monoclinic Mg8Ni2Pd in C2/m, no. 12 by DFT (r2SCAN) -> magnitude of CQ(Pd) 31.0 MHz, highest nuclear quadrupole resonance frequency of palladium 8.43 MHz
orthorhombic MoCr2 in Cmcm, no. 63 by DFT (r2SCAN) -> average net Bader charge per Mo atom -0.33 e, average net Bader charge per Cr atom 0.16 e
tetragonal Ta4ZnGa in P4/mcc, no. 124 by DFT (r2SCAN) -> real part of the dielectric function at 633 nm 6.5, dielectric loss factor ε″ at 633 nm wavelength 23
orthorhombic Cr2ZrO7 in Pnnm, no. 58 by r²SCAN+U -> volume 18 Å^3/atom
orthorhombic In2VBr5 in Fmm2, no. 42 by r²SCAN+U+rVV10 -> in-plane effective electron mass m*e,∥ 30 m₀, n-type DOS effective mass 13 m₀, 300 K effective density of conduction-band states NC 1.2e+21 per cm³, energy distance to the next-lowest conduction band with the same spin orientation 0.36 eV, mh* 1.9 m₀, in-plane hole mass 3.7 m₀
CrFe2Ir in I-4m2 by DFT (r2SCAN) -> K0 178 GPa
trigonal CaAgAu2Zn2 in P-3m1, no. 164 by DFT (r2SCAN) -> K0 73 GPa
monoclinic Co2O(PO4) in C2/c, no. 15 by r²SCAN+U -> shear modulus μ 78.7 GPa, modulus of elasticity 202 GPa, Poisson ratio 0.28, calculated density 4.39 g/cm3, bulk modulus of elasticity 153 GPa, A^U 0.13
Nb3VGa2C2 in P3m1 by DFT (r2SCAN) -> elastic modulus c11 315 GPa, elastic modulus c12 87.7 GPa, elastic modulus c13 135 GPa, elastic modulus c33 290 GPa, elastic modulus c44 139 GPa, elastic modulus c14 5.2 GPa
rhombohedral Ca2AuP in R-3m, no. 166 by r²SCAN+rVV10 -> distance to the convex hull 109 meV per atom, E_coh 3.95 eV per atom, calculated density 4.90 g/cm3, E_form (SOC) -0.979 eV per atom
tetragonal Al2GeTe4 in I-4, no. 82 by r²SCAN+rVV10 -> distance to the convex hull 98 meV per atom, E_coh 3.38 eV per atom, calculated density 4.55 g/cm3, E_form (SOC) -0.289 eV per atom
orthorhombic Rb2K2P3 in Cmcm, no. 63 by hybrid DFT (HSE06) -> largest unsigned sphere-projected magnetic moment among phosphorus sites 0.14 Bohr magnetons
monoclinic Pb2MgBr6 in C2/m, no. 12 by r²SCAN+rVV10 -> electron m* (∥ b) 0.38 m₀, conduction-band effective mass at 11° from the c axis 0.71 m₀, electron effective mass m* along a direction tilted 11° from the reciprocal axis a* 1.4 m₀
triclinic C6H6KLiO7 in P-1, no. 2 by r²SCAN+rVV10 shifted to the HSE06 gap -> RI (long-wavelength limit) 1.60, optical dielectric constant 2.55, real part of the complex refractive index at 589 nm 1.61, double refraction at long wavelengths 0.123, birefringence (λ = 589 nm) 0.130, V-number 64
tetragonal CoTiTaO6 in P4_2nm, no. 102 by r²SCAN+U shifted to the HSE06 gap -> n(E ⊥ c) at 589 nm 2.45, real part of the refractive index for E ∥ c at 589 nm 2.62
orthorhombic Re2O7 in P2_12_12_1, no. 19 by hybrid DFT (HSE06) -> calculated direct gap Eg^dir 4.17 eV, bandgap calculated with spin–orbit coupling (SOC) 4.04 eV, calculated smallest direct gap including spin–orbit coupling (SOC) 4.04 eV